| compound | system | functional | remark | result |
|---|---|---|---|---|
| AlN | vacancy–B complex (V_N–B_Al), charge +2, Cs symmetry, local vibrational mode: the highest of 2 | r2SCAN | - | harmonic vibrational frequency shift on substituting ¹⁰B for the defect's ¹¹B 28.1 1/cm |
| c-BN | H at an interstitial site, charge 0, C3v symmetry, local vibrational mode: the only one, mainly a stretch of N-H | r2SCAN | rough, as the stretch pulls hard on its neighbours | change in harmonic wavenumber upon deuteration at the defect's H site -759.2 1/cm; harmonic H/D frequency ratio with the defect's H replaced by D 1.383; Δω_harm (¹⁴N → ¹⁵N at an N site 1.06 Å from the defect H) -2.4 1/cm |